Simulation summary

We ran LDA on MgCuP (P63mc) (remark: doubtful: it includes the strain energy of another functional's geometry) and found that its formation energy per atom is -0.4 eV/atom.

When Cs$_{4}$CaF$_{5}$ (I4/m) is calculated with r2SCAN+SOC, the formation energy per atom is -3.0 eV/atom.

When MnIr$_{3}$ (Pm$\bar{3}$m) is calculated with MACE-MPA-0 (machine-learned potential), the formation energy per atom is -0.2 eV/atom.

When Zn$_{4}$Ge$_{4}$TeSe$_{3}$ (P3m1) is calculated with PBEsol, the formation energy per atom is 0.0 eV/atom.

When Ca$_{2}$Pd$_{2}$Cu (Immm) is calculated with r2SCAN, the formation energy per atom is -0.6 eV/atom.

When KPtO$_{6}$I (P312) is calculated with MACE-MPA-0 (machine-learned potential), the formation energy per atom is -0.9 eV/atom.

When Pt$_{2}$B (Pnnm) is calculated with r2SCAN, the formation energy per atom is -0.3 eV/atom.

When La$_{8}$As$_{3}$PSe$_{4}$ (C2) is calculated with AM05 (remark: doubtful: it includes the strain energy of another functional's geometry), the formation energy per atom is -1.8 eV/atom.